r2SCAN+D4+SOC run on C13H10N4Te5 [C2, no. 5], -0.75% biaxial strain in the (010) plane (remark: doubtful) finished: average electron effective mass = 2.53 m_0